DFT results

HSE06 on r2SCAN geometries predicts that O interstitial at the Lomer dislocation in cubic silicon (space group #227) (Burgers vector 1/2⟨110⟩, line along ⟨110⟩, glide plane (001), core structure: 5/7 ring, one defect per 15.4 Å of line) (remark: not checked against measurements; the crystal between the cell's cores is strongly sheared) has a ground-state charge of the core-segregated defect with E_F at the middle of the band gap of 0.00 e and a thermodynamically stable defect charge state in bulk, midgap Fermi level of 0.00 e.